Computed values

Within r2SCAN, MnTl2Cl5Br (space group I4mm, tetragonal) is found to have an electron band mass of 0.73 m_0.
Within PBEsol, Na2LiSbSeS3 (space group Cm, monoclinic) is found to have an electron band mass of 0.76 m_0.
Within PBEsol, barium magnesium telluride (Ba4MgTe5) (space group I4/mmm, tetragonal) is found to have an electron band mass of 0.38 m_0.
Within mTASK, CuPtPS2 (space group Cmc2_1, orthorhombic) (remark: doubtful) is found to have an electron band mass of 1.16 m_0.
Within mTASK, CdBaOSe (space group P6_3mc, hexagonal) is found to have an electron band mass of 0.28 m_0.
Within WC, Ca4PBiBrCl (space group P2/m, monoclinic) is found to have an electron band mass of 0.28 m_0.
cesium potassium sodium phosphide (CsKNaP) (space group P-3m1, trigonal) was studied in PBEsol (remark: doubtful: it relaxed to a cell whose proportions differ from the given one's by over 8%), where its electron band mass equals 0.15 m_0.
Ga2AlNO7 (space group Cm, monoclinic) was studied in r2SCAN+D3(BJ) (remark: doubtful), where its electron band mass equals 7.56 m_0.
PbPo (space group F-43m, cubic) was studied in HSE06, where its electron band mass equals 0.48 m_0.
Pb3Ta2O8 (space group R-3m) was studied in r2SCAN, where its electron band mass equals 1.50 m_0.
Within r2SCAN, potassium nickel chloride (K2NiCl4) (space group P4/mmm, tetragonal) (remark: doubtful) is found to have an electron band mass of 1.49 m_0.
Within PBEsol, RbAsTe2 (space group R3m, rhombohedral) is found to have an electron band mass of 0.11 m_0.
SrCaO2 (space group P4/nmm) (2 + 2 superlattice) was studied in MVS (remark: doubtful), where its electron band mass equals 0.53 m_0.
cadmium mercury zinc sulfide (CdHgZn6S8) (space group P3m1, trigonal) was studied in AK13, where its electron band mass equals 0.51 m_0.
Within r2SCAN, MgScCuTe3 (space group P21/m) is found to have an electron band mass of 0.47 m_0.
Within SOGGA11, Sr3PtO4 (space group I4/mmm) is found to have an electron band mass of 0.81 m_0.